| Crystal | Symmetry | System | Functional | Remark | Surface formation energy [J m-2] | lab value |
|---|---|---|---|---|---|---|
| cubic calcium cadmium sulfide CaCd₃S₄ | #215 | (331) surface | r2SCAN+rVV10 | may be polar | 0.72 | - |
| YTi4N6 | Cmcm | (130) surface | r2SCAN | - | 1.39 | - |
| half-Heusler LiBeSb | - | (210) surface | r2SCAN+rVV10 | - | 1.10 | - |
| pyrochlore Bi2Sn2O7 | Fd-3m | (210) surface | r2SCAN | may be polar | 1.24 | - |
| Rb2NaMoCl6 | Fm-3m | (110) surface | r2SCAN+U+rVV10 | - | 0.33 | - |
| rhombohedral trimanganese tellurate (Mn₃TeO₆) | #148 | (101̄1) surface | r2SCAN | - | 0.69 | - |
| orthorhombic zinc vanadium oxide Zn₂VO₄ | #74 | (110) surface | r2SCAN | - | 0.96 | - |
| monoclinic LaC₂IO₆ | #15 | (111̄) surface | r2SCAN+rVV10 | - | 0.67 | - |
| chalcopyrite silver indium disulfide | - | (102) surface | r2SCAN+rVV10 | - | 0.61 | - |
| monoclinic Ca₃ZnNi₄(SO₄)₈ | #12 | (111̄) surface | r2SCAN+U | - | 0.61 | - |
| hexagonal gallium titanium nitride GaTi₄N₃ | #194 | (101̄1) surface | PBEsol | - | 2.17 | - |
| cubic intermetallic Mn₁₅Ni₁₆Pd | #225 | (311) surface | r2SCAN | - | 2.30 | - |
| Zr6ON2 | Pnnm | (213) surface | r2SCAN | - | 2.05 | - |
| monoclinic lanthanum tin silicide La₄Sn₅Si₂ | #10 | (201̄) surface | r2SCAN | - | 0.71 | - |
| orthorhombic intermetallic La₂Pd₃Ga₂ | #63 | (112) surface | r2SCAN | - | 0.95 | - |
| indium monoarsenide (InAs) | - | (110) surface | r2SCAN | - | 0.57 | surface energy = 0.43 J/m² (single crystal, (110) face, indentation) |
| orthorhombic intermetallic Y₂Pd₄Zn₃ | #64 | (101) surface | r2SCAN | - | 1.31 | - |
| orthorhombic Cu₈GeS₆ | #31 | (010) surface | r2SCAN | - | 0.27 | - |
| NbP2 | C2/m | (001) surface | r2SCAN | - | 1.73 | - |
| triclinic sodium copper bromide NaCu₅Br₁₂ | #2 | (001) surface | r2SCAN+rVV10 | - | 0.12 | - |
| shandite Rh₃Sn₂S₂ | #166 | (0001) surface | r2SCAN+rVV10 | - | 0.78 | - |
| orthorhombic intermetallic HoAu₃ | #59 | (100) surface | r2SCAN | - | 1.06 | - |
| LuNiP | P63/mmc | (10-14) surface, no spin | r2SCAN | - | 1.55 | - |
| Rb2NaYCl6 | Fm-3m | (110) surface | r2SCAN | - | 0.21 | - |